Calculated properties

When neutral Mn_{Al} in Nb6MnAl (space group No. 200) (32-atom supercell) is calculated with rMS-RPBEl, the electronic density of states near the Fermi level (within about 0.4 eV) is 0.829 states/eV per atom.